Task: estimate the transition-state theory with Eckart tunneling on PW6B95-D3(BJ)//ωB97X-D3(BJ) result for the vapor-phase conversion of NbF5 and SiH2Cl2 into NbClF4 and SiH2ClF by exchange of ligands (remark: not checked against measurements).
Answer: log10 of the rate constant in cm³ molecule⁻¹ s⁻¹ (100 °C, high-pressure limit) -20.4, log10 of the rate constant in cm³ molecule⁻¹ s⁻¹ (200 °C, high-pressure limit) -19.2, log10 of the rate constant in cm³ molecule⁻¹ s⁻¹ (300 °C, high-pressure limit) -18.3 and log10 of the rate constant in cm³ molecule⁻¹ s⁻¹ (400 °C, high-pressure limit) -17.7

Q: What does transition-state theory with Eckart tunneling on CCSD(T)//ωB97X-D3(BJ) give for the reaction of TiI4 with H2O2 to form Ti(OOH)I3 and HI in the gas phase (remark: the same calculation in ωB97M-V missed its lab check on rates; its basis overbinds saddles with such heavy atoms, so the barrier is probably too low)?
A: The log10 of the rate constant in cm³ molecule⁻¹ s⁻¹ (100 °C, high-pressure limit) is -16.0, the log10 of the rate constant in cm³ molecule⁻¹ s⁻¹ (200 °C, high-pressure limit) is -15.6, the log10 of the rate constant in cm³ molecule⁻¹ s⁻¹ (300 °C, high-pressure limit) is -15.3 and the log10 of the rate constant in cm³ molecule⁻¹ s⁻¹ (400 °C, high-pressure limit) is -15.1.

Task: estimate the transition-state theory with Eckart tunneling on PBE0-D3(BJ)//ωB97X-D3(BJ) (ωB97X-V for some structures) result for the gas-phase oxidative addition MoCp(CO)(NO) + CH3CH2I → Mo(C2H5)CpI(CO)(NO) (remark: the same calculation in ωB97M-V missed its lab check on rates; may be far slower at low pressure; backside and radical paths weren't searched).
Answer: log10 of the rate constant in cm³ molecule⁻¹ s⁻¹ (100 °C, high-pressure limit) -15.3, log10 of the rate constant in cm³ molecule⁻¹ s⁻¹ (200 °C, high-pressure limit) -15.4, log10 of the rate constant in cm³ molecule⁻¹ s⁻¹ (300 °C, high-pressure limit) -15.4 and log10 of the rate constant in cm³ molecule⁻¹ s⁻¹ (400 °C, high-pressure limit) -15.4

Task: estimate the transition-state theory with Eckart tunneling on PW6B95-D3(BJ)//ωB97X-D3(BJ) result for the gas-phase reaction HfCp2Cl2 + cyclo[CH2SiH2CH2SiH2] → Hf(CH2SiH2CH2SiH2Cl)Cp2Cl (second reactant: a molecular model of a carbosilane ring of two Si; surface modeled: a low-k organosilicate) (remark: not checked against measurements; another of the model's groups binds in the highest saddle, which may lie too low).
Answer: log10 of the rate constant in cm³ molecule⁻¹ s⁻¹ (100 °C, high-pressure limit) -36.8, log10 of the rate constant in cm³ molecule⁻¹ s⁻¹ (200 °C, high-pressure limit) -32.4, log10 of the rate constant in cm³ molecule⁻¹ s⁻¹ (300 °C, high-pressure limit) -29.5 and log10 of the rate constant in cm³ molecule⁻¹ s⁻¹ (400 °C, high-pressure limit) -27.5

Q: What does transition-state theory with Eckart tunneling on r²SCAN-D4//ωB97X-D3(BJ) give for TaI5 + SiH4 → Ta(SiH3)I4 + HI (silylation, gas phase) (remark: not checked against measurements)?
A: The log10 of the rate constant in cm³ molecule⁻¹ s⁻¹ (100 °C, high-pressure limit) is -28.7, the log10 of the rate constant in cm³ molecule⁻¹ s⁻¹ (200 °C, high-pressure limit) is -25.4, the log10 of the rate constant in cm³ molecule⁻¹ s⁻¹ (300 °C, high-pressure limit) is -23.2 and the log10 of the rate constant in cm³ molecule⁻¹ s⁻¹ (400 °C, high-pressure limit) is -21.6.

Q: What does transition-state theory with Eckart tunneling on ωB97M-V//ωB97X-D3(BJ) give for the gas-phase reaction SiCl3(CH2CH2CH3) + cyclo[OSiH2OSiH2OSiH2OSiH2] → SiCl2(CH2CH2CH3)(OSiH2OSiH2OSiH2OSiH2Cl) (second reactant: a molecular model of a siloxane ring of four Si; surface modeled: silica) (remark: not checked against measurements; part of the path wasn't followed, so the barrier may be higher)?
A: The log10 of the rate constant in cm³ molecule⁻¹ s⁻¹ (100 °C, high-pressure limit) is -31.8, the log10 of the rate constant in cm³ molecule⁻¹ s⁻¹ (200 °C, high-pressure limit) is -28.6, the log10 of the rate constant in cm³ molecule⁻¹ s⁻¹ (300 °C, high-pressure limit) is -26.5 and the log10 of the rate constant in cm³ molecule⁻¹ s⁻¹ (400 °C, high-pressure limit) is -25.0.

Q: What does transition-state theory with Eckart tunneling on PBE0-D3(BJ)//ωB97X-D3(BJ) give for the gas-phase reaction Si(OCH3)3(CH2CH2CH3) + Si(O)(OSiH3)3 → Si(OCH3)3(CH2CH2CH2) + Si(OH)(OSiH3)3 (second reactant: a molecular model of a non-bridging oxygen, which is an Si-O radical; surface modeled: silica) (remark: not checked against measurements; overstated, as the saddle lies below the reactants)?
A: The log10 of the rate constant in cm³ molecule⁻¹ s⁻¹ (100 °C, high-pressure limit) is -12.8, the log10 of the rate constant in cm³ molecule⁻¹ s⁻¹ (200 °C, high-pressure limit) is -13.8, the log10 of the rate constant in cm³ molecule⁻¹ s⁻¹ (300 °C, high-pressure limit) is -14.5 and the log10 of the rate constant in cm³ molecule⁻¹ s⁻¹ (400 °C, high-pressure limit) is -14.9.

Task: estimate the transition-state theory with Eckart tunneling on PW6B95-D3(BJ)//ωB97X-D3(BJ) result for the gas-phase silylation Hf(N(CH3)2)4 + SiH4 → Hf(N(CH3)2)3(SiH3) + HN(CH3)2 (remark: not checked against measurements).
Answer: log10 of the rate constant in cm³ molecule⁻¹ s⁻¹ (100 °C, high-pressure limit) -27.5, log10 of the rate constant in cm³ molecule⁻¹ s⁻¹ (200 °C, high-pressure limit) -24.4, log10 of the rate constant in cm³ molecule⁻¹ s⁻¹ (300 °C, high-pressure limit) -22.4 and log10 of the rate constant in cm³ molecule⁻¹ s⁻¹ (400 °C, high-pressure limit) -20.9

Task: estimate the transition-state theory with Eckart tunneling on PW6B95-D3(BJ)//ωB97X-D3(BJ) result for the gas-phase addition MoOCl4 + HCl → Mo(OH)Cl5 (remark: not checked against measurements; may be far slower at low pressure).
Answer: log10 of the rate constant in cm³ molecule⁻¹ s⁻¹ (100 °C, high-pressure limit) -27.8, log10 of the rate constant in cm³ molecule⁻¹ s⁻¹ (200 °C, high-pressure limit) -24.7, log10 of the rate constant in cm³ molecule⁻¹ s⁻¹ (300 °C, high-pressure limit) -22.7 and log10 of the rate constant in cm³ molecule⁻¹ s⁻¹ (400 °C, high-pressure limit) -21.3

Q: What does transition-state theory with Eckart tunneling on PW6B95-D3(BJ)//ωB97X-D3(BJ) give for the gas-phase ligand exchange SiH(CH3)3 + BH3 → SiH2(CH3)2 + BH2CH3 (remark: not checked against measurements)?
A: The log10 of the rate constant in cm³ molecule⁻¹ s⁻¹ (100 °C, high-pressure limit) is -19.4, the log10 of the rate constant in cm³ molecule⁻¹ s⁻¹ (200 °C, high-pressure limit) is -18.2, the log10 of the rate constant in cm³ molecule⁻¹ s⁻¹ (300 °C, high-pressure limit) is -17.4 and the log10 of the rate constant in cm³ molecule⁻¹ s⁻¹ (400 °C, high-pressure limit) is -16.8.

Q: What does transition-state theory with Eckart tunneling on r²SCAN-D4//ωB97X-D3(BJ) give for the vapor-phase conversion of Si(CH3)4 and SiH2Cl2 into SiCl(CH3)3 and SiH2ClCH3 by exchange of ligands (remark: not checked against measurements)?
A: The log10 of the rate constant in cm³ molecule⁻¹ s⁻¹ (100 °C, high-pressure limit) is -46.3, the log10 of the rate constant in cm³ molecule⁻¹ s⁻¹ (200 °C, high-pressure limit) is -39.7, the log10 of the rate constant in cm³ molecule⁻¹ s⁻¹ (300 °C, high-pressure limit) is -35.3 and the log10 of the rate constant in cm³ molecule⁻¹ s⁻¹ (400 °C, high-pressure limit) is -32.2.

Q: What does transition-state theory with Eckart tunneling on r²SCAN-D4//ωB97X-D3(BJ) give for the homogeneous gas reaction in which CuCl oxidatively adds H2 to afford CuH2Cl (remark: the same calculation in ωB97M-V missed its lab check on rates; needs a change of spin, so may be far slower; may be far slower at low pressure; a path in another spin may be far faster)?
A: The log10 of the rate constant in cm³ molecule⁻¹ s⁻¹ (100 °C, triplet path, high-pressure limit) is -45.2, the log10 of the rate constant in cm³ molecule⁻¹ s⁻¹ (200 °C, triplet path, high-pressure limit) is -37.8, the log10 of the rate constant in cm³ molecule⁻¹ s⁻¹ (300 °C, triplet path, high-pressure limit) is -33.0 and the log10 of the rate constant in cm³ molecule⁻¹ s⁻¹ (400 °C, triplet path, high-pressure limit) is -29.5.